Calculated properties

| crystal | symmetry | case | method | γ_surf [J/m^2] |
|---|---|---|---|---|
| ScTaB2 | Pmn21 | (100) surface, 4.7 Å film | PBEsol | 2.88 |
| PdAg3 | I4/mmm | (100) surface, 10.3 Å film | PET-OMAD-S (machine-learned potential) | 1.29 |
| AlCu | R-3m | (11-20) surface, 8.3 Å film | PBE | 1.13 |
| Li2PdAl | F-43m | (110) surface, 8.6 Å film | PET-OMat-S (machine-learned potential) | 0.90 |
| MgCdZn3Se5 | R3m | (11-20) surface, 8.2 Å film | PBEsol | 0.36 |
| Au2InSn | Pmn21 | (100) surface, 4.0 Å film | PBEsol | 0.66 |
| HfVO4 | Cmmm | (010) surface, 13.2 Å film | PET-OMat-S (machine-learned potential) | 0.76 |
| YB2C2 | P4/mbm | (101) surface, 8.8 Å film | PET-OMat-S (machine-learned potential) | 1.82 |
| NaLiGa2Te4 | I-4 | (100) surface, 13.5 Å film | PBEsol | 0.33 |
| Sc2AlN3 | I4/mmm | (110) surface, 8.8 Å film | MACE-MPA-0 (machine-learned potential) | 1.00 |
| NbSeBr | F-43m | (001) surface, 5.2 Å film | PBEsol | 0.31 |
| MgCuO2 | I41/amd | (001) surface, 6.8 Å film | LDA | 0.61 |